Simulation summary

crystal; space group; system; functional; remark; result
Al3MnY3Ge2; P-62m; neutral vacancy on the Y sublattice, simulation box of 27 atoms; SOGGA; "not the ground state; doubtful"; total spin moment ms of the cell 6.808 μ_B
PbZrO3; P21/c; P substituting for O (next to 3 Zr), 1 in 24; N12; -; "total spin moment ms of the cell 1 μ_B; highest spin moment of any atom 0.230 μ_B"
delafossite CoPdO2; -; Nb substituting for Co, doped with 25% niobium; DFT-LDA; doubtful: the smearing may have much effect on the result; "total spin moment ms of the cell 0.000 μ_B; highest spin moment of any atom 0.000 μ_B"
C6NH6Br3; P21/m; neutral vacancy on the H sublattice (site 3 of 5), simulation box of 32 atoms; r²SCAN+D3(BJ); -; "total spin moment ms of the cell 1 μ_B; highest spin moment of any atom 0.508 μ_B"
RbK2TeH; P4/mmm; Br substituting for Te, 1 in 8; r²SCAN+rVV10; doubtful; "total spin moment ms of the cell 1 μ_B; highest spin moment of any atom 0.036 μ_B"
wurtzite gallium phosphide; P63mc; Ta substituting for Ga, sublattice concentration 1/18; DFT-LDA; -; "total spin moment ms of the cell 1.909 μ_B; highest spin moment of any atom 0.888 μ_B"
ZnSr2Te2F2; P-4m2; O substituting for F (site 2 of 2), sublattice concentration 1/8; r²SCAN; -; "total spin moment ms of the cell 1 μ_B; highest spin moment of any atom 0.079 μ_B"
Ba2NbN3; C2/c; neutral N vacancy (site 2 of 4), 24-atom cell; GGA-PBEsol; doubtful; "total spin moment ms of the cell 0.497 μ_B; highest spin moment of any atom 0.036 μ_B"
MgGeNb2O8; Cm; Sn substituting for Nb (site 2 of 2), sublattice concentration 1/8; r²SCAN+D3(BJ)-ATM; -; "total spin moment ms of the cell 1 μ_B; highest spin moment of any atom 0.803 μ_B"
manganese distannide (MnSn2); I4/mcm; -; GGA-PBEsol; doubtful; total spin moment ms of the cell 16.33 μ_B
silica (SiO2); P-1; Mg substituting for Si (site 2 of 2), sublattice concentration 1/12; r²SCAN; -; "total spin moment ms of the cell 2 μ_B; highest spin moment of any atom 0.451 μ_B"
Sn7Si5; Pm; Mn substituting for Si (site 4 of 5), 1 in 10; DFT-LDA; doubtful: the moment doesn't fit the electron count, so bands are partly filled on this k-mesh; "total spin moment ms of the cell 3.606 μ_B; highest spin moment of any atom 4.099 μ_B"
Ga2CoIr; P4/mmm; Rh substituting for Co, sublattice concentration 1/8; GGA-PBEsol; doubtful; total spin moment ms of the cell 1.795 μ_B
MoBi6O12; R-3; P substituting for O (next to 2 Bi), sublattice concentration 1/24; r²SCAN+rVV10; -; "total spin moment ms of the cell 1 μ_B; highest spin moment of any atom 0.490 μ_B"
ScAlN2; P3m1; Ge substituting for Al (site 1 of 2), 1 in 8; r²SCAN+rVV10; doubtful; "total spin moment ms of the cell 0.000 μ_B; highest spin moment of any atom 0.000 μ_B"
ZnSrCl4; C2/c; In substituting for Zn, sublattice concentration 1/4; DD-RSH-CAM; -; "total spin moment ms of the cell 1 μ_B; highest spin moment of any atom 0.453 μ_B"
m-zirconium dioxide; -; Ru substituting for Zr, doped with 25% ruthenium; r²SCAN; -; "total spin moment ms of the cell 2 μ_B; highest spin moment of any atom 1.255 μ_B"
AlIn3P2As2; P3m1; neutral vacancy on the As sublattice (next to 4 In), simulation box of 32 atoms; HSE; doubtful; "total spin moment ms of the cell 0.500 μ_B; highest spin moment of any atom 0.063 μ_B"
TaCr3Ag2S8; P2/m; neutral vacancy on the Cr sublattice (site 1 of 2), simulation box of 28 atoms; BLYP; not the ground state; "total spin moment ms of the cell 12 μ_B; highest spin moment of any atom 2.678 μ_B"
uranium oxytelluride (UOTe); P4/nmm; neutral vacancy on the Te sublattice, simulation box of 24 atoms; r²SCAN; -; "total spin moment ms of the cell 18 μ_B; highest spin moment of any atom 2.280 μ_B"
IrMgNa2O4; P2/m; N substituting for O (6-fold site), doped with 4.17% nitrogen; HSE; -; "total spin moment ms of the cell 7 μ_B; highest spin moment of any atom 0.752 μ_B"
CdBeO2; I-42d; N substituting for O, doped with 5% nitrogen; r²SCAN; -; "total spin moment ms of the cell 1 μ_B; highest spin moment of any atom 0.536 μ_B"
Al5P2As2Sb; R3m; C substituting for P (site 1 of 2), sublattice concentration 1/8; r²SCAN; doubtful: the moment doesn't fit the electron count, so bands are partly filled on this k-mesh; "total spin moment ms of the cell 0.556 μ_B; highest spin moment of any atom 0.065 μ_B"
Bi2SrO4; C2/m; Zr substituting for Bi (site 2 of 2), sublattice concentration 1/8; MGGAC; -; total spin moment ms of the cell 1.001 μ_B